Computed values

When Ag₂CSc₂ [#166] is calculated with r2SCAN meta-GGA, the principal component of the electric field gradient at the scandium site is -0.10 ×10²¹ V/m², the quadrupole asymmetry parameter for scandium is 0.00, the abs(C_Q) for Sc is 0.525 MHz, the highest ν_NQR(Sc) is 0.112 MHz, the principal component of the electric field gradient at the silver site is 2.94 ×10²¹ V/m² and the quadrupole asymmetry parameter for silver is 0.00. When LiIn(IO3)4 [P-1] is calculated with r2SCAN+rVV10, the second-order elastic constant C44 is 20.1 GPa, the second-order elastic constant C55 is 29.1 GPa, the second-order elastic constant C66 is 32.1 GPa, the second-order elastic constant C14 is 6.9 GPa, the second-order elastic constant C15 is -0.1 GPa and the second-order elastic constant C16 is -2.1 GPa. We ran r2SCAN meta-GGA on B₄MgSc [#191] (remark: metallic, and in good metals electrons carry most of the heat) and found that its electron thermal conductivity k_e at 300 K (WF law) is 67 W/(m·K), its bulk modulus divided by modulus of rigidity is 1.17, its longitudinal speed of sound is 10.7 km/s, its shear sound velocity is 6.78 km/s, its Debye sound velocity v_D is 7.46 km/s, its Debye temperature θ_D is 1037 K and its κ_min is 2.9 W/(m·K). When AgGaSnSe4 [I-4] is calculated with r2SCAN+rVV10 shifted to the HSE06 gap, the calculated excess of the optical onset over the energy gap is 0.03 eV, the absorption threshold for vertical transitions at α = 10 μm⁻¹ is 2.43 eV, the 589 nm absorption coefficient due to k-conserving transitions is 4.8 per μm and the η_max of an ideal 0.5 μm thick solar cell (direct transitions only) is 26.8 %. When HfMgPt [#129] is calculated with r2SCAN meta-GGA, the average Mg Bader charge is 1.48 e, the average Hf Bader charge is 1.72 e and the average Pt Bader charge is -3.20 e. We ran r2SCAN meta-GGA on Ga₂Pd₃Pt₂ [#12] and found that its density of states at the Fermi energy is 0.45 per eV per atom. We ran r2SCAN+rVV10 on La₆PTe₅ [#12] and found that its cell volume per atom is 33 A^3/atom. When Y4BiSb2As [P2/m] is calculated with r2SCAN+rVV10, the resistivity–mean free path product along the worst axis is 96.0 ×10⁻¹⁶ Ω m². We ran r2SCAN meta-GGA on GeRh₅Ti₂ [#55] and found that its principal component of the electric field gradient at the titanium site is -1.45 ×10²¹ V/m², its quadrupole asymmetry parameter for titanium is 0.12, its abs(C_Q) for Ti is 8.67 MHz, its highest ν_NQR(Ti) is 1.86 MHz, its principal component of the electric field gradient at the germanium site is 6.05 ×10²¹ V/m² and its quadrupole asymmetry parameter for germanium is 0.42. We ran r2SCAN meta-GGA on Al₃AuBa₂ [#69] and found that its reflection dip wavelength λ_dip is 460 nm and its R at the reflectance dip is 36 %. We ran r2SCAN + SOC on C11H9CuIN3O [P-1] and found that its energy separation of the spin-split valence bands is 0.00 meV, its coefficient α of the SOC-induced valence-band spin splitting is 0.00 eV Å, its conduction band spin-splitting energy is 0.00 meV and its linear spin-splitting coefficient of the conduction band is 0.00 eV Å. We ran r2SCAN+rVV10 on RbGdBeS3 [Cmcm] and found that its largest sphere-integrated spin magnetic moment is 6.95 Bohr magnetons and its energy of the most stable non-altermagnetic spin configuration with respect to the most stable altermagnetic one is -1.3 meV per magnetic atom. We ran r2SCAN meta-GGA on K2Ca4Si8O21 [P-1] and found that its second-order elastic constant C44 is 37.7 GPa, its second-order elastic constant C55 is 44.5 GPa, its second-order elastic constant C66 is 41.8 GPa, its second-order elastic constant C14 is -4.3 GPa, its second-order elastic constant C15 is -4.0 GPa and its second-order elastic constant C16 is -6.6 GPa. We ran HSE06 hybrid DFT on CsAuUS3 [Cmcm] and found that its calculated band gap is 2.3 eV. When CuK₂O₆Pt₂ [#12] is calculated with r2SCAN meta-GGA, the absolute local spin moment on Cu including SOC is 0.67 Bohr magnetons. We ran r2SCAN meta-GGA on F₅Mg₄N [#12] and found that its d_NN(Mg–F) is 1.97 Å and its d_NN(Mg–N) is 2.08 Å. When Ga₃Pt₁₂Rh [#123] is calculated with r2SCAN meta-GGA, the heat of formation is -0.3 eV atom⁻¹. We ran r2SCAN meta-GGA on Sr4Rh2TiO9 [P321] and found that its ab-plane hole mass is 33 m0 and its hole effective mass along the c axis is 1.5 m0. When CaI₄RbTl [#107] is calculated with r2SCAN+rVV10, the principal component of the electric field gradient at the calcium site is -0.41 ×10²¹ V/m², the quadrupole asymmetry parameter for calcium is 0.00, the abs(C_Q) for Ca is 0.404 MHz and the highest ν_NQR(Ca) is 0.087 MHz. We ran r2SCAN+U+rVV10 on Br₆NaV₂ [#12] and found that its 3d-projected electron count per V site in the occupied bands is 3.5, its centroid of the occupied V 3d PDOS (E_F = 0) is -1.73 eV, its 4p-projected electron count per Br site in the occupied bands is 5.5 and its centroid of the occupied Br 4p PDOS (E_F = 0) is -3.04 eV. When KMo₂O₈Sb [#2] is calculated with r2SCAN meta-GGA, the second-order elastic constant C45 is -3.9 GPa, the second-order elastic constant C46 is 2.8 GPa and the second-order elastic constant C56 is -0.1 GPa. When MoV₂W [#216] is calculated with r2SCAN meta-GGA, the density of states at the Fermi energy is 0.89 per eV per atom. When BaPtSb [#187] is calculated with r2SCAN+rVV10, the reflection dip wavelength λ_dip is 400 nm and the R at the reflectance dip is 17 %. We ran r2SCAN meta-GGA on CuLaN₄Zr₂ [#63] and found that its energy separation between the two highest valence bands is 0.00 eV.